DFT results

| formula | space group | case | functional | remark | result |
|---|---|---|---|---|---|
| bare W(110) | - | reaction MoF6 → MoF5* + F* at a full inhibitor layer of acetic acid (bound by AcOH → C2H3O2* + ½ H2; 7.4 per nm²), 1.48 nm² cell, gas at 10 Pa | transition-state theory on rev-vdW-DF2//r²SCAN+rVV10 | not checked against measurements; a higher saddle may lie on the way; each molecule is taken to wait as the bound ion; the adsorbed precursor is ionized, so this holds only at about one per cell; the inhibitors move aside, over an unknown barrier; with estimated vibrations | log₁₀ of the net reaction rate per surface site (s⁻¹) at 250 °C, side reactions ignored -26.6; log₁₀ of the net reaction rate per surface site (s⁻¹) at 400 °C, side reactions ignored -19.3; log₁₀ of the net reaction rate per surface site (s⁻¹) at 550 °C, side reactions ignored -15.7 |
| V_O + S near the interface of a-SiO2 on a-InGaZnO4 (model 2) | - | distance from interface 1 into the amorphous SiO2: 1.7 Å | HSE06 | one site in one model; a metastable level; this method missed its lab check | thermodynamic transition level ε(+2/+1) relative to the valence band maximum of amorphous InGaZnO4 2.18 eV; thermodynamic transition level ε(+1/0) relative to the valence band maximum of amorphous InGaZnO4 0.76 eV |
| the hcp Ru(0001) / 2 atomic planes of hcp Ti(0001) / hcp Ru(0001) junction | - | listed from the bottom up, matched at 16:13:16 surface cells, strained by up to 1.5%, each crystal's close-packed rows turned from the last one's by 14° then 14° | r2SCAN | an idealized interface; a layer is distorted or partly rebuilt | interlayer distance between the lower Ru and Ti 2.15 angstrom; minimum Ru-Ti distance between the bottom Ru layer and the Ti layer 2.31 angstrom |
| insertion reaction TiF4 + SiCl2 → Ti(SiCl2F)F3 in the gas phase | - | - | ωB97X-D3(BJ) | - | Ti–F bond distance (reacting bond, first reactant) 1.74 angstrom; Mayer bond order (MBO) of the reactive Ti–F bond in the first reactant 0.98; Hirshfeld partial charge on the Ti atom of the first reactant 0.84 e |
| amorphous In-Ga-Zn-O (In:Ga:Zn = 2:1:2) | - | O atom (bonded to 3 Zn; 3.46 Å from the defect) at an O vacancy holding one H (charge +1; as H on metal; the missing O was bonded to 2 In and 2 Zn; nearest metals In at 2.1 Å, In at 2.3 Å, Zn at 2.5 Å, Zn at 3.1 Å and In at 3.7 Å) | HSE06 on r²SCAN geometries | such values missed their lab check; a learned potential made the glass | ¹⁷O quadrupolar coupling constant C_Q 4.45 MHz |
| the reaction Ni(NO)* → Ni* + NO* on Ni(111) | - | - | harmonic transition-state theory on r²SCAN+rVV10//rev-vdW-DF2 | the same calculation in rev-vdW-DF2 missed its lab check on barriers; a ligand is bound by another atom than usual | log10(kf/s⁻¹) at 200 °C 10.4; log10(kf/s⁻¹) at 300 °C 10.8; log10(kf/s⁻¹) at 400 °C 11.2 |
| Si substituting for Sc at the coincidence interface of Al3Sc(111) with Ti-terminated TiN(111) | - | one solute atom per 0.87 nm², matched at 1:4 surface cells, rotated by 0°, TiN strained by -3.4% and -3.4% | PBEsol | the same calculation in r2SCAN missed its lab check; an idealized interface, with no sites tried inside the TiN; the conductor would break within itself first | Rice-Wang change in work of separation per solute atom, solute on the TiN fracture surface (negative if embrittling) 0.85 eV |
| α-cristobalite SiO2(101), θ(F) = 4.9 nm⁻² | - | ligand transfer F* + Zn(CH3)2 → CH3* + ZnF(CH3), which hands CH3 to a top Si atom (originally bonded to 3 O and 1 F), 1.63 nm² supercell | r²SCAN+rVV10 | this method missed its lab check on barriers | energy barrier from the adsorbed state 1.25 eV; apparent activation barrier relative to the separated reactants 0.88 eV; ETS − E_products(ads) 1.15 eV; effective activation energy Ea,eff (largest uphill climb from any state to a later one, desorption included) 1.25 eV |
| intermediate of the gas-phase reaction HfCpCl3 + Si(NH2)4 → Hf(NH2)Cl3 + Si(NH2)3(cyclo[CHCHCHCHCH]) | - | singlet, with both the old and the new bonds; second reactant: a molecular model of an amino group; surface modeled: silicon nitride | ωB97X-D3(BJ) | - | Hf-C internuclear distance for the bond broken in going from reactants to products 2.90 angstrom; Mayer bond order for the hafnium–carbon bond that undergoes cleavage in the reaction 0.41; Si-N internuclear distance for the bond broken in going from reactants to products 2.00 angstrom; Mayer bond order for the silicon–nitrogen bond that undergoes cleavage in the reaction 0.69; r_Hf–N (bond formed during the reaction) 2.20 angstrom; Mayer bond index of the Hf-N bond that the reaction creates 0.71 |
| gas-phase dissociation Sc(MeCp) → Sc + MeCp | - | - | ωB97M-V//ωB97X-D3(BJ) | not checked against measurements | BDE at 0 K 3.31 eV |
| zinc blende GaAs | - | Sr_Ga, q = -1, Sr relaxed off-site, no electron–phonon scattering, defect density 1e20 cm⁻³ | HSE06 (partly with r²SCAN force constants) + T-matrix and Boltzmann transport | the same calculation in r2SCAN missed its lab check on dopants that give free carriers; from a small supercell, whose images affect the defect strongly | κL (300 K, defect mass perturbation only) 44.6 W m⁻¹ K⁻¹ |
| pristine Ru(0001) | - | dicarbonyl(cyclopentadienyl)cobalt adsorbed on a full inhibitor layer of acetylacetone (enol) (bound by Hacac → C5H7O2* + ½ H2; 2.5 per nm²), less one molecule per cell,, A = 1.57 nm², P = 10 Pa | transition-state theory on r²SCAN+rVV10 | not checked against measurements; with estimated vibrations | log10 of the equilibrium fractional coverage of the molecular (non-dissociated) precursor state at 250 °C, ignoring its reactions -5.9 |
| gaseous Bi(vinyl)3 | - | name: trivinylbismuth | binary-encounter-Bethe (BEB) theory on Hartree-Fock orbitals with an ωB97M-V threshold | not checked against measurements | maximum total electron ionization cross section σ_max 19.6 Å²; electron energy E_max at peak ionization cross section 66 eV |
| gas-phase dissociation GaCl(NMe2)2⁻ → Ga(NMe2)2⁻ + Cl | - | - | ωB97M-V//ωB97X-D3(BJ) | not checked against measurements | energy of dissociation at 0 K 3.50 eV |
| ferroelectric o-phase (Pca21) Hf0.5Zr0.5O2 (111) layer between two grounded Ru (0001) contacts | - | 6 cation planes thick, ordered alloy, hcp Ru strained to fit the film, abrupt single-domain model, polarization counted from cubic fluorite, polarized from bottom to top, with one O vacancy just above cation plane 4 from the bottom (by its place in the cubic fluorite), on a site that is threefold in the bulk, one per 45 Å², neutral cell | r²SCAN+rVV10 | not checked against measurements | Bader electron transfer from the defect to the bottom electrode atoms 0.10; net electrons gained by the top electrode's host atoms from the defect (QTAIM) 0.19 |
| AlMe2(OiPr) adsorbed on fluorinated β-Ga2O3(010), with 2.9 terminal F and 8.7 bridging F per nm² | - | molecular adsorbate, areal density 0.73 nm⁻² | ωB97M-V//r²SCAN+rVV10 | not checked against measurements; counts from the monomer, though the vapour can be largely dimers; the surface is metastable, as it has a lower form; at best metastable, as a reacted form is lower in r2SCAN+rVV10; a bond of the surface opens | E_ads (negative for stable adsorption) -3.30 eV |
| bare monoclinic HfO2(-111) | - | ordered monolayer of the thiol C6HF5S (R-SH → RS* + H*, R = pentafluorophenyl, H* on a surface anion), 3.44 molecules per nm², 3 per cell | rev-vdW-DF2 | this kind of calculation missed its lab check | z_max(molecules) − z_max(uncoated surface), excluding H atoms 5.8 angstrom |
| amorphous Si3N4, surface groups: 4.3 NH2/nm² + 4.3 NH/nm² | - | reaction N-H* + Ru(tmm)(CO)3 → N-Ru(CO)3(tmm·H)* (Ru(tmm)(CO)3 = tricarbonyl(trimethylenemethane)ruthenium) at a full inhibitor layer of 2,2,6,6-tetramethyl-3,5-heptanedione (enol) (bound by Hthd + NH2* → C11H19O2* + NH3; 1.7 per nm²), less one molecule per cell,, A = 1.16 nm², P = 10 Pa | transition-state theory on HSE06-D3(BJ)//r²SCAN+rVV10 | not checked against measurements; from a constrained structure, not a true saddle; its edge-sharing tetrahedra may be unusually reactive; one patch of a glass that a learned potential made; the reference layer relaxed to a lower form; the slab has a lower form; the true top may be higher; with estimated vibrations | Arrhenius activation energy for reaction from the adsorbed state (250 °C) 1.18 eV; log10 of the rate constant from the adsorbed state in s⁻¹ at 250 °C 1.8; log10 of the backward rate constant (s⁻¹) at 250 °C 7.1; base-10 logarithm of the per-site forward rate in s⁻¹ at 250 °C, assuming no reverse reaction -5.1 |
| Nb | Im-3m | Cu in solid solution | RPBE on r²SCAN geometries | the same calculation in r2SCAN missed its lab check | equilibrium interstitial diffusion activation energy Q, measured from its lowest-energy site 2.53 eV |
| gas-phase dissociative ionization e⁻ + TiF(NMe2) → TiF⁺ + NMe2 + 2 e⁻ | - | - | B2GP-PLYP-D3(BJ)//ωB97X-D3(BJ) | not checked against measurements | thermochemical onset at 0 K 10.49 eV |
| hydroxylated (0001) surface of α-Al2O3 with a bridging OH density of 15.3 nm⁻² | - | Ru atom (in C8H10O2Ru; bonded to 6 C, and to O of the surface) of the adsorbed product of the step Ru(dmbd)(CO)3 → Ru(dmbd)(CO)2* + CO (dmbd = 2,3-dimethylbutadiene), surface concentration Γ = 0.73 nm⁻² | r²SCAN ΔSCF on r²SCAN+rVV10 geometries | not checked against measurements; the product may have lower forms; less sure for a transition metal in a compound | core-level Ru 3d5/2 binding-energy shift (relative to Ru bonded to 7 C in gaseous Ru(dmbd)(CO)3) -1.58 eV; initial-state part of the Ru 3d5/2 shift (relative to Ru bonded to 7 C in gaseous Ru(dmbd)(CO)3) -0.87 eV; final-state (screening) part of the Ru 3d5/2 shift (relative to Ru bonded to 7 C in gaseous Ru(dmbd)(CO)3) -0.71 eV |
| interstitial molecular O2 in amorphous gallium zinc oxide (Ga:Zn = 2:1) | - | site adjoining a void, optimized at q = 0 to O2 of spin multiplicity 3, one O with a 2.34 Å bond to Zn, the other with no M–O bond | HISS | a learned potential made the glass; not checked against measurements, and a related check on crystals missed; one site in one model; includes a lasting rearrangement of the glass | effective correlation energy U 0.71 eV |
| InGaZnO4 in the amorphous phase | - | O atom (bonded to 3 In and 1 Zn; 3.04 Å from the defect) at an O vacancy holding one H (charge +1; as H on metal; the missing O was bonded to 1 In, 1 Ga and 1 Zn; nearest metals Ga at 1.8 Å, Zn at 2.1 Å, In at 2.4 Å, Zn at 3.0 Å and Ga at 3.5 Å) | LAK on r²SCAN geometries | such values missed their lab check; a learned potential made the glass; includes a lasting rearrangement of the glass | ¹⁷O quadrupolar coupling constant C_Q -3.18 MHz |
| diamond cubic Si | Fd-3m | Te on Si's site next to a vacancy of Si, in the lowest form on its migration path | r2SCAN | this method missed its lab check | algebraically smallest eigenvalue of Pij, the elastic dipole tensor, in the 0 charge state (positive if the crystal expands) -3.6 eV; second-largest principal component of the elastic dipole tensor for charge state 0 (positive if the defect expands the lattice) -3.6 eV; highest principal component of the elastic dipole tensor, P_max (charge state 0, positive for expansion of the host) 1.8 eV |
| the gas-phase reaction RuCp(allyl)(CO) → RuCp(CO) + allyl | - | - | r²SCAN-D4//PBE0-D3(BJ) | not checked against measurements | BDE_298 339.8 kJ mol⁻¹ |
| Al(CH3)2Cp adsorbed on Al-terminated Al3Ta(110) | - | - | detailed balance with unit sticking on rev-vdW-DF2 | this method missed its lab check on binding energies; some starts fell apart, so it may be short-lived | log10(k_des/s⁻¹) at 200 °C 3.7; log10(k_des/s⁻¹) at 300 °C 6.4; log10(k_des/s⁻¹) at 400 °C 8.2 |
| gaseous SiHEt⁺ | - | doublet, cation of: ethylhydridosilicon | ωB97X-D3(BJ) | - | Hirshfeld charge q(Si) 0.64 e; Hirshfeld charge of the lone H atom attached to the central Si atom 0.02 e; net Hirshfeld charge on the Et ligand 0.34 e; unpaired spin population on silicon from Hirshfeld analysis 0.75; spin population (Hirshfeld) of the terminal hydrogen attached to the central silicon 0.09; Hirshfeld spin population on the ethyl ligand 0.16 |
| amorphous Ta2O5 with 4.7 OH/nm² | - | reaction C4H10O3P* + H2O → BuPO3H2 + OH* at a full inhibitor layer of butylphosphonic acid (bound by BuPO3H2 + OH* → PC4H10O3* + H2O; 4.7 per nm²), A = 1.27 nm², P = 10 Pa | transition-state theory on ωB97M-V//r²SCAN+rVV10 | r2SCAN+rVV10 missed its lab check on layers' densities and losses; a higher saddle may lie on the way; no saddle was found; one patch of a glass that a learned potential made; the barrier from the intact adsorbed state is unknown; the reference surface relaxed to a lower form; the slab has a lower form | log10 of the reaction probability per surface collision at 250 °C -11.1 |
| dissociative electron capture by Al(SiH3)Cl in the gas phase giving AlCl + SiH3⁻ | - | - | CCSD(T)//ωB97X-D3(BJ) | not checked against measurements | thermochemical onset at 0 K -0.39 eV |
| elementary step CH3N(C)CH3* → N(CH3)2* + C* on NiAl(110) with mixed Al/Ni termination | - | - | RPBE//rev-vdW-DF2 | not checked against measurements | reaction energy relative to isolated adsorbed species, without coadsorbate interactions 0.56 eV |
| amorphous In-Ga-Zn-O (In:Ga:Zn = 1:3:6) | - | O atom (neighbours Ga at 1.82 Å (which has 3 O), Zn at 1.97 Å (5 O), In at 2.04 Å (5 O); 3.41 Å from the defect) at an O vacancy holding one H (charge 0; as H on metal; the missing O was bonded to 1 In, 2 Ga and 1 Zn; nearest metals Ga at 1.7 Å, Ga at 1.9 Å, Zn at 1.9 Å, In at 2.6 Å and Ga at 3.2 Å) | HSE06 on r²SCAN geometries | a learned potential made the glass; this form is never the stable one in HSE06 | site-projected s spin magnetisation (PAW sphere) 0.003 electrons; atomic p spin population (PAW sphere) 0.056 electrons |
| atomic H adsorbed on diamond(100)-(2×1), with one H on each dimer atom | - | coverage 0.99 per nm² | r²SCAN+rVV10 | - | closest nonbonded H···H contact between adsorbate and surface 2.28 angstrom |